DFT results

HSEsol predicts that AlMo(110) surface (Fd3̄m, cubic) (4.4-Å-thick slab) has an E_vac − E_F of 4.6 eV.
PET-OMAD-S (machine-learned potential) gives Nb substituting for Sc in Sc2C (P-3m1) (1 in 18) a ΔE_sub of 0.0 eV.
sX-LDA gives ZrHfS₂Se₂ (Cm, monoclinic) a calculated energy band gap of 1.0 eV.
DFT-HSE06 predicts that a Zr atom occupying a Ti lattice site in In₃Ti₂ (P4/m, tetragonal) (1 out of 12) has a ΔE_sub of -0.5 eV.
DFT-r2SCAN gives the (100) surface of LaPdAuGe2 (P4/nmm) (4.4 Å film) an E_vac − E_F of 4.1 eV.
DFT-PBEsol predicts that Mo₅Ta₇W₄ (P4̄3m, cubic) has a volume of 16 Å³/atom.
r2SCAN+rVV10 predicts that GaZnCuSe₃(010) surface (Cm, monoclinic) (7.9-Å-thick slab) has an ionization potential of 5.3 eV.
r2SCAN+SOC predicts that Al₂MoNb₃C₂(112̄0) surface (P3m1, trigonal) (6.1-Å-thick slab) has a density of electronic states g(E) within roughly 0.2 eV on either side of the Fermi level of 0.612 states/eV per atom.
DFT (LDA) predicts that the (100) surface of V8Mo (I4/mmm) (4.5 Å film) has an E_vac − E_F of 4.1 eV.
mBEEF gives a Cd atom occupying an Ag lattice site (next to 8 Ca) in Ag₅IrCa₆ (C2/m, monoclinic) (1 out of 15) (remark: doubtful: it includes the strain energy of another functional's geometry) a ΔE_sub of 0.2 eV.
LAK predicts that L12 AlPt₃ has a density of electronic states g(E) within roughly 0.4 eV on either side of the Fermi level of 0.566 states/eV per atom.
LAK gives the (11-20) surface of Ge3SeTe2 (P3m1) (6.1 Å film) (remark: doubtful: it includes the strain energy of another functional's geometry) a surface formation energy of 0.3 J m⁻².
DFT-HSE06 gives the (11-20) surface of AlNbCN (P3m1) (4.8 Å film) (remark: doubtful: it includes the strain energy of another functional's geometry) a surface formation energy of 1.6 J m⁻².
DFT-PBEsol predicts that Li substituting for Ga in Ca6MgGa (C2/m) (1 in 4) (remark: doubtful) has a ΔE_sub of 1.0 eV.
DFT-r2SCAN gives a neutral Pd vacancy defect in In₅PdCa (P4/mmm, tetragonal) (supercell of 28 atoms) a mean radial shift ⟨Δr⟩ of the defect's first neighbours (negative if inward) of -0.091 Å and a maximum host-atom displacement of 0.091 Å.
HSEsol predicts that Ni₂Mo₃N (P4₁32, cubic) (remark: doubtful: the average over energy may be far from the value at the Fermi level itself, and can even change the other way) has a density of electronic states g(E) within roughly 0.4 eV on either side of the Fermi level of 0.399 states/eV per atom.